Simulation summary

According to transition-state theory on RPBE//r2SCAN+rVV10, the etch step (*O)2(*SiCl)SiCl + HCl(g) → (*O)2SiCl2 + *SiHCl (HCl breaking the Si-Si dimer bond; O inserted in two of its back bonds) on mono-Cl-terminated Si(100)-(2×1) (one Cl bonded to each dimer atom) (1.18 nm² supercell) (remark: r2SCAN+rVV10 missed its lab check on barriers) has a log10 of the rate of crossing the barrier in s⁻¹ (from the gas at 1 Torr, per free site, 25 °C) of -36.3, a log10 of the rate of crossing the barrier in s⁻¹ (from the gas at 1 Torr, per free site, 250 °C) of -19.5 and a log10 of the rate of crossing the barrier in s⁻¹ (from the gas at 1 Torr, per free site, 600 °C) of -10.5.

According to transition-state theory on HSE06-D3(BJ)//r2SCAN+rVV10, the reaction O-H* + SiMe3Cl → O-SiMe2Cl* + CH4 (first ligand exchange) on amorphous SiO2 with an areal OH density of 4.1 groups/nm² (1.45 nm² supercell) (remark: r2SCAN+rVV10 missed its lab check on barriers; one patch of a glass that a learned potential made) has a log10 of the rate of crossing the barrier in s⁻¹ (from the gas at 1 Torr, per free site, 200 °C) of -11.6, a log10 of the rate of crossing the barrier in s⁻¹ (from the gas at 1 Torr, per free site, 300 °C) of -9.5, a log10 of the rate of crossing the barrier in s⁻¹ (from the gas at 1 Torr, per free site, 400 °C) of -8.0, a log10 of the rate constant of crossing the barrier in s⁻¹ (from the adsorbed state, 100 °C) of -16.0, a log10 of the rate constant of crossing the barrier in s⁻¹ (from the adsorbed state, 200 °C) of -10.2 and a log10 of the rate constant of crossing the barrier in s⁻¹ (from the adsorbed state, 300 °C) of -6.4.